First-principles data

At the rVV10 level, monoclinic ClFeO (P2/c) shows a shear modulus (Hill average) of 25.14 GPa, a Young's modulus (Hill average) of 63.52 GPa, a largest spin moment on one atom of 3.463 μB and a Poisson's ratio (Hill average) of 0.263.